Crystal & Space group & Case & Functional & Result \\
\hline
tetragonal zirconium(IV) oxide & P42/nmc, no. 137 & inner-shell 1s electrons of O atoms, reference: IrO2, in space group 136 & r²SCAN & core-level binding energy referenced to the VBM 527.61 eV; XPS binding energy shift -2.39 eV; initial-state BE shift -3.85 eV; final-state contribution to the core-level shift 1.46 eV \\
hexagonal indium manganite & P63/mmc, no. 194 & inner-shell 1s electrons of O atoms, reference: IrO2, in space group 136 & r²SCAN & core-level binding energy referenced to the VBM 529.73 eV; XPS binding energy shift -0.27 eV; initial-state BE shift -1.22 eV; final-state contribution to the core-level shift 0.95 eV \\
cubic lanthanum aluminium oxide & Pm-3m, no. 221 & inner-shell 1s electrons of O atoms & HSE06 & core-level binding energy referenced to the VBM 526.72 eV \\
monoclinic VZrO4 & P2/c, no. 13 & inner-shell 3d5/2 electrons of Zr atoms & HSE06 & core-level binding energy referenced to the VBM 179.19 eV \\